ScNbSi(100) (I4/mmm, no. 139), 5.7 Å thin film by PBEsol -> calculated VBM–CBM gap 0.00 eV